formula  space group  system  functional  remark  result
Ni7Pd2  #162  -  DFT (PBEsol)  -  volume 11.5 Å³ per atom
V3HgN2  #194  -  TASK  -  density of states within about 0.4 eV of the Fermi level 0.673 states/eV per atom
RbAuF6  R-3  +1% biaxial strain in the (0001) plane, other dimensions held  DD-RSH-CAM  -  calculated smallest direct gap 8.648 eV
V5W3  #123  -  MN15-L  -  density of states within about 0.2 eV of the Fermi level 1.069 states/eV per atom
LaZnGa  Imma  -  HISS+SOC  -  density of states within about 0.2 eV of the Fermi level 0.379 states/eV per atom
CaPbZn2O2S2  #156  -  HSE06 hybrid DFT  -  calculated smallest direct gap 3.404 eV
BaCaMnO4  #107  -  HSE06 hybrid DFT  doubtful  hole mass (harmonic mean over directions) 1.097 m_e
TaWMo2S8  #8  -1.2% biaxial strain in the (100) plane  r2SCAN+D3(BJ)  -  lattice constant a 25.14 Å; lattice constant b 3.175 Å; lattice constant c 5.502 Å; density 6.303 g/cm³; mean distance to the nearest neighbour 2.403 Å; shortest distance from Ta to its first shell of neighbours 2.423 Å
In2Al4P3Sb3  #156  -  revPBE0  -  calculated band gap 1.04 eV
SnPbSeTe  #129  -0.75% biaxial strain in the (001) plane  r2SCAN+rVV10  -  reflectance at 589 nm 55.51 %; refractive index at 193 nm 1.129; extinction coefficient at 193 nm 1.570
CSe2  #64  at 6 GPa  DD-r2SCANH  -  calculated band gap 1.53 eV
CoPtCu5  #8  +2% biaxial strain in the (001) plane, other dimensions held  DFT (PBEsol)  -  density of states within about 0.2 eV of the Fermi level 0.738 states/eV per atom; spin polarisation near the Fermi level -55.30 %; largest spin moment on one atom 1.656 μB; energy relative to the unstrained cell 11.79 meV/atom; mean in-plane stress, positive in tension 7.527 GPa
NiV2Ge2  C2/m  -  r2SCAN meta-GGA  -  density 7.475 g/cm³; mean distance to the nearest neighbour 2.393 Å; lattice constant a 9.009 Å; lattice constant b 3.881 Å; lattice constant c 8.523 Å; β of the conventional cell 114.2 °
AgVF6  R-3  -  DFT (PBEsol)  -  calculated smallest direct gap 1.031 eV
BaFeSeO6  #149  -  WC  -  largest spin moment on one atom 1.754 μB
Ba5Mg6  #187  -  HSE06 hybrid DFT  -  bulk modulus 16 GPa